Computed values

The Ti_Nb defect in beta-W-type Nb3In (1 of 24 replaced) was studied in HSE06 (remark: doubtful: the cells may differ in a second way, such as a distortion that only some of them made, so their differences needn't come from the stated change), where its substitution energy equals -0.43 eV.
The Sc_Nb defect in NbW5Mo2 (I4/mmm, No. 139) (1 of 4 replaced) was studied in HSE06, where its substitution energy equals 1.20 eV.
Within LDA, the Ir_In defect in chalcopyrite silver indium sulfide (1 of 8 replaced) (remark: doubtful: it includes the strain energy of another functional's geometry) is found to have a substitution energy of 3.08 eV.
Within PET-OMat-S (machine-learned potential), the Fe_Ni defect in Ru4NiAl5 (P4/mmm, No. 123) (1 of 4 replaced) is found to have a substitution energy of 0.78 eV.
The In_Ga defect in Ti2Ru3Ga (P-3m1, No. 164) (1 of 6 replaced) was studied in r2SCAN+SOC, where its substitution energy equals 1.10 eV.
Within HSE06, the Fe_Pt defect in BaMgPt2Al (I-4m2, No. 119) (1 of 10 replaced) (remark: doubtful: it includes the strain energy of another functional's geometry) is found to have a substitution energy of 2.89 eV.
The Cu_Cd defect (next to 3 S and 1 Se) in ordered Mg0.25Cd0.75S0.75Se0.25 (P1, No. 1) (1 of 12 replaced) was studied in r2SCAN+rVV10, where its substitution energy equals 1.65 eV.
Within r2SCAN+SOC, W substituting for Nb (site 2 of 2) in Nb2C (Pnma) (1 in 16) is found to have a substitution energy of 0.64 eV.
Cd substituting for Pd (site 2 of 2) in D022 TaPd3 (I4/mmm) (1 in 27) was studied in SCAN+rVV10 (remark: doubtful: it includes the strain energy of another functional's geometry), where its substitution energy equals 1.27 eV.
Si substituting for As in La6As2P3Se (P-1) (1 in 6) was studied in HSE06 (remark: doubtful: it includes the strain energy of another functional's geometry), where its substitution energy equals 2.43 eV.
Within r2SCAN+D3(BJ)-ATM, the P_N defect in chalcopyrite zinc tin nitride (1 of 16 replaced) is found to have a substitution energy of 1.00 eV.
Within r2SCAN, the Te_Se defect in Ga2SSe2 (Imm2, No. 44) (1 of 18 replaced) is found to have a substitution energy of 0.66 eV.
Al substituting for Zn in AgZn2Ga (P4/mmm) (1 in 16) was studied in HSE06, where its substitution energy equals 0.19 eV.
Within r2SCAN+SOC, Pb substituting for Ge in TiRh4Zn2Ge (P4/mmm) (1 in 4) (remark: doubtful: it includes the strain energy of another functional's geometry) is found to have a substitution energy of 1.79 eV.
Sb substituting for Se (site 3 of 5) in Cd3Hg2Se5 (Cm) (1 in 15) was studied in r2SCAN+D3(BJ)-ATM, where its substitution energy equals 2.21 eV.
The Al_Si defect (next to 1 Ge, 4 Si and 5 W) in WGeSi (P4mm, No. 99) (1 of 16 replaced) was studied in SOGGA11 (remark: doubtful: it includes the strain energy of another functional's geometry), where its substitution energy equals -0.21 eV.